Computed values

When AlZnPSe in Pmn2<sub>1</sub> is calculated with r2SCAN+rVV10, the modulus of rigidity (G) is 40 GPa and the E-modulus is 102 GPa. We ran GGA-PBEsol on YHf3N4 in Cmmm and found that its modulus of rigidity (G) is 170 GPa and its E-modulus is 418 GPa. We ran r2SCAN+rVV10 on InI<sub>7</sub> in P-1 and found that its modulus of rigidity (G) is 7 GPa and its E-modulus is 17 GPa. We ran r2SCAN+rVV10 on Ti<sub>2</sub>Nd<sub>2</sub>O<sub>5</sub>S<sub>2</sub> in I4/mmm and found that its modulus of rigidity (G) is 65 GPa and its E-modulus is 169 GPa. When CsHg2Br4 in P1 is calculated with r2SCAN+rVV10, the modulus of rigidity (G) is 4 GPa and the E-modulus is 10 GPa. We ran r2SCAN+rVV10 on Li3Cd2In3 in Immm and found that its modulus of rigidity (G) is 20 GPa and its E-modulus is 52 GPa. We ran r²SCAN on ordered ZnTe<sub>0.5</sub>Se<sub>0.5</sub> in I-42d and found that its modulus of rigidity (G) is 28 GPa and its E-modulus is 71 GPa. When CrB-type ZrSi is calculated with r²SCAN, the modulus of rigidity (G) is 98 GPa and the E-modulus is 242 GPa. We ran r²SCAN on Al<sub>7</sub>Ag<sub>2</sub>Ca<sub>3</sub> in R-3m and found that its modulus of rigidity (G) is 46 GPa and its E-modulus is 114 GPa. When WHgN<sub>2</sub> in P6<sub>3</sub>/mmc is calculated with r²SCAN, the modulus of rigidity (G) is 90 GPa and the E-modulus is 235 GPa. When TiBiO<sub>4</sub> in P-1 is calculated with r²SCAN, the modulus of rigidity (G) is 70 GPa and the E-modulus is 181 GPa. When L12 Ni<sub>3</sub>Ge in Pm-3m is calculated with r²SCAN, the modulus of rigidity (G) is 99 GPa and the E-modulus is 257 GPa.